r2SCAN meta-GGA run on monoclinic Y4CS (space group P2/m, #10) (remark: metallic, and in good metals electrons carry most of the heat) finished: B/G = 1.93, longitudinal wave speed cL = 4.82 km/s, transverse acoustic velocity = 2.67 km/s, average acoustic velocity = 2.97 km/s, TD = 304 K, minimal lattice thermal conductivity (k_min) = 0.66 W/(m·K)
r²SCAN+U run on yavapaiite (KFe(SO4)2) finished: B/G = 1.55, longitudinal wave speed cL = 4.97 km/s, transverse acoustic velocity = 2.93 km/s, average acoustic velocity = 3.25 km/s, TD = 403 K, minimal lattice thermal conductivity (k_min) = 1.0 W/(m·K)
r2SCAN meta-GGA run on tetragonal PtCuIn (space group P4/nmm, #129) (remark: metallic, and in good metals electrons carry most of the heat) finished: B/G = 5.89, longitudinal wave speed cL = 3.71 km/s, transverse acoustic velocity = 1.38 km/s, average acoustic velocity = 1.57 km/s, TD = 182 K, minimal lattice thermal conductivity (k_min) = 0.55 W/(m·K)
r2SCAN meta-GGA run on tetragonal BaMnCoP2 (space group I-4m2, #119) (remark: metallic, and in good metals electrons carry most of the heat) finished: B/G = 1.32, longitudinal wave speed cL = 4.83 km/s, transverse acoustic velocity = 2.97 km/s, average acoustic velocity = 3.28 km/s, TD = 364 K, minimal lattice thermal conductivity (k_min) = 0.83 W/(m·K)
r²SCAN+rVV10 run on monoclinic Sc4AsTe4 (space group C2/m, #12) (remark: metallic, and in good metals electrons carry most of the heat) finished: B/G = 1.41, longitudinal wave speed cL = 4.46 km/s, transverse acoustic velocity = 2.69 km/s, average acoustic velocity = 2.98 km/s, TD = 299 K, minimal lattice thermal conductivity (k_min) = 0.62 W/(m·K)
r2SCAN meta-GGA run on cubic U4FeGa12 (space group Im-3m, #229) (remark: metallic, and in good metals electrons carry most of the heat) finished: B/G = 1.38, longitudinal wave speed cL = 4.37 km/s, transverse acoustic velocity = 2.65 km/s, average acoustic velocity = 2.93 km/s, TD = 330 K, minimal lattice thermal conductivity (k_min) = 0.77 W/(m·K)
r2SCAN meta-GGA run on hexagonal ordered SrCuSb0.5As0.5 (space group P-6m2, #187) finished: B/G = 1.46, longitudinal wave speed cL = 4.41 km/s, transverse acoustic velocity = 2.64 km/s, average acoustic velocity = 2.92 km/s, TD = 301 K, minimal lattice thermal conductivity (k_min) = 0.64 W/(m·K)
r2SCAN meta-GGA run on tetragonal YTiGe (space group I4/mmm, #139) (remark: metallic, and in good metals electrons carry most of the heat) finished: B/G = 1.49, longitudinal wave speed cL = 5.59 km/s, transverse acoustic velocity = 3.32 km/s, average acoustic velocity = 3.68 km/s, TD = 396 K, minimal lattice thermal conductivity (k_min) = 0.89 W/(m·K)